Computed values

Task: estimate the MS-B86bl result for AgPdLa₂Ge₂ (P6̄m2) (remark: doubtful: it includes the strain energy of another functional's geometry).
Answer: formation energy per atom -0.84 eV atom⁻¹

Task: estimate the r²SCAN result for CdZrCu4 (F-43m).
Answer: formation energy per atom -0.17 eV atom⁻¹

Task: estimate the r²SCAN+rVV10 result for Cu₃Ag₂KP₂ (R3̄m).
Answer: formation energy per atom -0.14 eV atom⁻¹

Task: estimate the HSE06 result for Be₂MgP₂ (P3̄m1) (remark: doubtful: it includes the strain energy of another functional's geometry).
Answer: formation energy per atom -0.56 eV atom⁻¹

Q: What does r²SCAN give for Pt4Pd3Si (I4/mmm)?
A: The formation energy per atom is -0.23 eV atom⁻¹.

Q: What does LDA give for Ga₂TaTi₃C₂ (P3m1)?
A: The formation energy per atom is -0.80 eV atom⁻¹.

Q: What does PBEsol give for AlZnNiZr (P3̄m1)?
A: The formation energy per atom is -0.47 eV atom⁻¹.

Task: estimate the r²SCAN result for Ni2Ta4S11O (Cm).
Answer: formation energy per atom -0.96 eV atom⁻¹